Formula & Symmetry & System & Theory & Remark & Fermi contact hyperfine coupling a_iso of ¹⁷O [MHz] & Uniaxial hyperfine constant b of the oxygen-17 nucleus (A∥ = a + 2b) [MHz] & Quadrupolar coupling constant χ of oxygen-17 [MHz] & Site spin magnetisation (Voronoi-cell integration) [electrons] \\
\hline
monoclinic hafnium dioxide & P21/c & tin–tin defect pair (SnHf–SnHf), charge -1, spin 1/2, about C1 symmetry, nucleus: O with 2 Hf at 2.01 to 2.10 Å and 1 Sn at 2.06 Å, 2.06 Å from the atom with the most spin & PBEsol on HSE06 geometries & this charge is never the stable one & -51.8 & -8.90 & -2.07 & 0.060 \\